Computed values

cubic Y2O3 [Ia-3], Al on Y's site next to Si on Y's site, charge +1, C1 symmetry, local vibrational mode: the 3rd highest of 5, mainly a stretch of O-Si / r2SCAN meta-GGA / fraction of the mode's kinetic energy on one O atom 1.69 Å from the defect Si atom 0.58 / fraction of the mode's kinetic energy localized on the defect's Si atom 0.34 / displacement angle θ relative to ⟨111⟩ (defect Si) 9 °
HfO<sub>2</sub> on InGaZnO<sub>4</sub> (both amorphous), O atom (bonded to 3 Hf at 2.06 to 2.56 Å and 1 Zn at 2.13 Å; 2.2 Å from the defect's centre; 1.6 Å into the amorphous HfO2 from the interface) at an O vacancy (charge +2; 3.3 Å into the amorphous HfO2 from the interface) in a stack / PBEsol ΔSCF on HSE06 geometries (remark: atoms' shifts narrowly missed their lab check; one small model of the interface) / O 1s CLS vs. mean BE inside defect-free a-HfO<sub>2</sub> 0.46 eV / initial-state (IS) core-level shift ΔE<sub>IS</sub> of O 1s, with the mean binding energy inside the defect-free amorphous HfO<sub>2</sub> taken as zero 0.59 eV / final-state relaxation component of the oxygen 1s photoemission shift from the average line inside the amorphous HfO<sub>2</sub> before the defect is introduced -0.13 eV